First-principles data

Crystal; System; Theory; Remark; Result
clean W(110) surface; "isopropoxodimethylaluminium adsorbed on a full inhibitor layer of butanethiol (bound by BuSH → C4H9S* + ½ H2; 6.1 per nm²), less one molecule per cell,, in-plane cell area 1.48 nm²"; r2SCAN+rVV10; "not checked against measurements; the reference layer relaxed to a lower form"; E_ads of the molecule (negative = bound) -0.58 eV
amorphous SiO₂ surface bearing 4.1 OH groups per nm²; "reaction O-[C10H23Si]* + HfCp(NMe2)3 → O-Hf(C5H5)(NMe2)2* + [C10H23Si]NMe2 (HfCp(NMe2)3 = (cyclopentadienyl)tris(dimethylamido)hafnium) at a full inhibitor layer of (dimethylamino)dimethyl(octyl)silane (bound by SiMe2(nOct)(NMe2) + H* → SiC10H23* + C2H7N; 2.8 per nm²), cell footprint 1.45 nm², gas pressure set to 10 Pa"; transition-state theory on ωB97M-V//r2SCAN+rVV10; "not checked against measurements; a higher saddle may lie on the way; a spectator ligand has slipped on or left its metal; an unconfirmed saddle; one patch of a glass that a learned potential made; the slab has a lower form; with estimated vibrations"; log10 of the back-reaction rate constant in s⁻¹ at 250 °C 10.4
bare Ru(0001); "reaction Ru(tmm)(CO)3 → Ru(tmm)(CO)3* (between the inhibitors; Ru(tmm)(CO)3 = tricarbonyl(trimethylenemethane)ruthenium) at a full inhibitor layer of (dimethylamino)dimethyl(octyl)silane (bound by SiMe2(nOct)(NMe2) → SiC12H28N* + ½ H2; 1.9 per nm²), less one molecule per cell,, 1.57 nm² cell"; optB88-vdW//r2SCAN+rVV10; "not checked against measurements; the reference layer relaxed to a lower form; the top may be a constrained point on the way into the layer"; "ETS relative to the separated reactants -0.02 eV; activation energy Ea referenced to the adsorbed state 0.56 eV"
amorphous HfO₂ surface bearing 6.7 OH groups per nm²; "reaction O-H* + MoO2Cl2 → O-MoO2Cl* + HCl at a full inhibitor layer of bis(dimethylamino)dimethylsilane (bound by SiMe2(NMe2)2 + H* → SiC4H12N* + C2H7N; 1.7 per nm²), less one molecule per cell,, in-plane cell area 1.19 nm²"; HSE06-D3(BJ)//r2SCAN+rVV10; "not checked against measurements; one patch of a glass that a learned potential made"; "ΔE_rxn (separated reactants → adsorbed products) -1.36 eV; overall energy change of reaction from isolated reactants to isolated products -0.80 eV"
bare TiN(100); "tris(cyclopentadienyl)lanthanum adsorbed on a full inhibitor layer of butanethiol (bound by BuSH → C4H9S* + ½ H2; 5.6 per nm²), 1.78 nm² cell, gas at 10 Pa"; transition-state theory on optB88-vdW//r2SCAN+rVV10; "not checked against measurements; the reference layer relaxed to a lower form; with estimated vibrations"; log10 θ_mol,eq (fractional, non-reactive) at 250 °C -5.9
model native oxide of Mo: a-MoO₃, 4.1 OH nm⁻²; "reaction O-H* + Ru(EtCp)2 → O-Ru(EtCp)* + EtCpH (Ru(EtCp)2 = bis(ethylcyclopentadienyl)ruthenium) at a full inhibitor layer of pyridine (bound by pyridine → C5H4N* + H*; 2.0 per nm²), less one molecule per cell,, cell footprint 1.46 nm², gas pressure set to 10 Pa"; transition-state theory on r2SCAN+rVV10; "not checked against measurements; a structure isn't fully relaxed; from a constrained structure, not a true saddle; one patch of a glass that a learned potential made; with estimated vibrations"; "Arrhenius activation energy at 250 °C, relative to the adsorbed state 1.09 eV; log10(ν / s⁻¹) of the reaction out of the adsorbed state at 250 °C 13.2; log10 of the rate constant from the adsorbed state in s⁻¹ at 250 °C 2.8; log10 of the back-reaction rate constant in s⁻¹ at 250 °C 11.5; log10 of the reactive sticking coefficient at 250 °C -10.6"
clean Cu(111) surface; "(ethylcyclopentadienyl)(pyrrolyl)ruthenium adsorbed on a full inhibitor layer of butanethiol (bound by BuSH → C4H9S* + ½ H2; 6.1 per nm²), less one molecule per cell,, cell footprint 1.48 nm², gas pressure set to 10 Pa"; transition-state theory on r2SCAN+rVV10; "not checked against measurements; with estimated vibrations"; log10 θ_mol,eq (fractional, non-reactive) at 250 °C -8.9
β-Si3N4(0001) with 6.0 Si-H and 6.0 NH per nm²; reaction N-H* + HfCp(NMe2)3 → N-Hf(C5H5)(NMe2)2* + HNMe2 (HfCp(NMe2)3 = (cyclopentadienyl)tris(dimethylamido)hafnium), 1.50 nm² cell, gas at 10 Pa; transition-state theory on optB88-vdW//r2SCAN+rVV10; r2SCAN+rVV10 missed its lab check on sticking probabilities; "Arrhenius activation energy at 250 °C, relative to the adsorbed state 1.64 eV; log10 of the rate constant from the adsorbed state in s⁻¹ at 250 °C -6.5; log10 of the back-reaction rate constant in s⁻¹ at 250 °C 9.2; log10 of the reactive sticking coefficient at 250 °C -17.2"